First-principles data

crystal; symmetry; case; theory; result
Ti2W2AlC3; P3m1; +1% uniaxial strain along [0001]; r2SCAN; computed band gap 0.00 eV
AlGaO3; R3c; -; PBEsol; electron effective mass m* 0.32 m0
As3Cr2Mn; P-3m1; -; PBEsol; computed band gap 0.00 eV
WMo2VS8; P3m1; -; PBE+D3(BJ); "density of states N(E) averaged over approximately EF ± 0.4 eV 0.160 states/eV per atom; spin polarization near the Fermi level -20.79 %; maximum local spin moment 0.698 μB"
ordered Hf0.25Zr0.5Ti0.25O2; Pm; -1% [001] uniaxial strain; PET-MAD-S 1.6 (machine-learned potential); cell volume per atom 19.8 Å3/atom
CrMoN2; P4/mmm; -; MACE-MPA-0 (machine-learned potential); lowest optical phonon frequency at Γ (imaginary shown as negative) -167.3 cm-1
ReSTe; P-6m2; P = 4 GPa; PBE+D3(BJ); "unit-cell parameter a 3.250 Å; c lattice constant 12.33 Å; density 10.19 g cm⁻³; average nearest-neighbor distance 2.544 Å; shortest Re–X distance (X in the first shell) 2.388 Å; maximum distance from Re to its first-shell neighbors 2.699 Å"
ordered Sn0.5Ge0.5; P63mc; -; r2SCAN; "GH 35.35 GPa; Hill-averaged Young's modulus 87.40 GPa; elastic constant C11 106.6 GPa; elastic constant C12 32.80 GPa; elastic constant C13 23.59 GPa; elastic constant C33 124.1 GPa"
natisite-type lithium titanium silicate; -; ε_biax = +1.5% in the (001) plane; PBEsol; lattice strain Δd/d0 of the (001) planes -2.241 %
ClGdMoO4; C2/m; -; PBE+U; maximum local spin moment 6.840 μB
K2NbO6Sb; P4/mmm; -2.4% (001) biaxial strain, out-of-plane dimension fixed; PBEsol; "E_strain 24.02 meV/atom; mean in-plane stress σ∥ (positive = tensile) -12.76 GPa"
AlRh4Ti3; Im-3m; -; LAK; density of states N(E) averaged over approximately EF ± 0.2 eV 1.198 states/eV per atom